Calculated properties

HfO$_2$ with an interfacial layer of SiO$_2$ on Si$_{0.5}$Ge$_{0.5}$(001) strained to match silicon, Si atom (bonded to 1 O at 1.65 Å, 1 Cl at 2.07 Å, 1 Si at 2.31 Å and 1 Ge at 2.32 Å; bonded to the added Cl; 0.8 Å into the Si0.5Ge0.5 from the Si0.5Ge0.5/SiO2 interface at the channel's upper face) at a Si dangling bond (backed by one Ge, one O and one Si) with added Cl (charge 0; 0.2 Å into the Si0.5Ge0.5 from the Si0.5Ge0.5/SiO2 interface at the channel's upper face) in a stack by PBEsol ΔSCF on HSE06 geometries (remark: atoms' shifts narrowly missed their lab check; one small model of the interface; the alloy is an ordered stand-in; the frozen core made Si's shifts 12% too large in test molecules) -> Si 2p binding energy shift referenced to the average in the interior of defect-free Si$_{0.5}$Ge$_{0.5}$ 1.48 eV, initial-state term of the Si 2p XPS chemical shift, measured from the mean peak position within the Si$_{0.5}$Ge$_{0.5}$ layer of the defect-free model 0.89 eV, screening contribution to the Si 2p core-level shift, referenced to the average inside the Si$_{0.5}$Ge$_{0.5}$ without the defect 0.59 eV
wurtzite AlN (P63mc), Ga on Al's site next to interstitial N, charge +1, spin 1, about Cs symmetry, nucleus: Ga with 4 N at 1.89 to 1.96 Å, part of the defect, 1.96 Å from the atom with the most spin by r²SCAN on HSE06 geometries (remark: the isotropic part lacks core polarization; in a test radical the isotropic part was over 25% off the all-electron value) -> isotropic hf interaction constant a of ⁶⁹Ga 53.2 MHz, ⁶⁹Ga anisotropic hyperfine parameter b (A∥ = a + 2b) 11.1 MHz
H at an interstitial site in amorphous In-W oxide (In:W = 5:1 at. ratio), 165-atom sample no. 4, Fermi level at the conduction band minimum, against ½H2 by r²SCAN (remark: a learned potential made the glass; not checked against measurements) -> formation energy E^f[X^q] of the lowest-energy site, q = +1 -1.08 eV, defect formation energy at the lowest-energy site (q = -1, only the hydride counted for q = -1) 0.73 eV
short-circuited asymmetric capacitor of tetragonal BaTiO$_3$ (001) (P4mm) on SrRuO$_3$(001) with SrO termination, topped by Ag(001), 17 cation planes thick, ending in TiO2, cubic perovskite SrRuO3 and fcc Ag strained to fit the film, abrupt single-domain model, polarized away from the top interface, reached by spontaneous reversal from the opposite polarity by RPBE on r²SCAN+rVV10 geometries (remark: not checked against measurements; sensitive to spin; carriers spilled into the film in r2SCAN+rVV10, so barriers and fields reflect a pinned band edge, not the interface) -> E$_⊥$ in the film (normal to the film plane, negative if opposing P) 0.2 MV/cm